According to r2SCAN+rVV10 with HSE06 band edges, Sn at the Sb position in orthorhombic Sb2Se3 in Pnma, orthorhombic (Wyckoff 4c, x = 0.36, y = 0.25, z = 0.96) (remark: further charges may be stable) has a transition level ε(+/-) measured from the VBM of 0.46 eV and a transition level ε(+/-) measured down from the CBM of 0.95 eV. According to HSE06, the (031) surface of RbLi6(BO3)2F in Pnma (ending in 2 Li over Rb, from the bulk band edges) has an E_vac − E_VBM of 5.86 eV.